Simulation summary

Sc4AsS3 (100) [No. 139] was studied in DFT-r2SCAN, where its adsorption energy of whole H2 in r2SCAN equals -0.17 eV.

Within DFT-HSE06, Sc2(CN2)3 [No. 167] is found to have a computed least direct gap of 4.75 eV, a density of 2.34 g/cm³ and an energy above competing phases of -26 meV/atom.

Within DFT-HSE06, Er4Zr3O12 [P-1] (remark: 4f levels left out) is found to have a computed band gap of 5.84 eV.

Within DFT-r2SCAN, LiZnSb [No. 216] is found to have a volume of 21.3 Å³/atom.

Within DFT-r2SCAN, Sc3Hf2Sb3 [P63/mcm] is found to have a net magnetic moment of 0.00 μB/atom.

Within DFT-r2SCAN, CaCd4O5 [No. 187] is found to have a formation energy of -1.59 eV/atom.

Lu3GeSe2 [No. 71] was studied in r²SCAN+rVV10, where its density equals 9.29 g/cm³, its energy above competing phases equals -24 meV/atom, its cohesive energy equals 5.55 eV/atom and its states at Fermi level equals 0.24 per eV per atom.

Within DFT-r2SCAN, Fe2Co5Al (001) [No. 55] is found to have a surface energy of 2.45 J/m2.